clean tungsten (110) versus OH-terminated amorphous SiO2 (4.1 OH/nm²), initial uptake of Hf(NO3)4 after the inhibitor aniline (100 Pa; a layer with a one-molecule gap in each cell wherever it stays), precursor partial pressure 10 Pa by transition-state theory on optB88-vdW//r²SCAN+rVV10 (no better than guessing on published processes) (remark: r2SCAN+rVV10 missed its lab check on sticking probabilities; first steps on ideal surfaces, not a film's selectivity; one patch of a glass that a learned potential made; the limits are for a further step that takes 1 s or no time; the slab has a lower form; this approach missed its lab check on selectivity; uptake on W(110) may be too high) => lower bound on the orders of magnitude by which uptake is faster on W(110) than on SiO2 at 150 °C 0.0, upper bound of log_10(r_W(110)/r_SiO2), r = uptake rate, at 150 °C 1.5